Within r2SCAN meta-GGA, AlZnMn₄Mo₂ [No. 166] is found to have a largest atomic moment of 3.53 μB, a magnetisation of 1.13 T, a size of the spin polarisation at Fermi level of 13 % and a lead of parallel spins over the best other order of 48 meV per magnetic atom.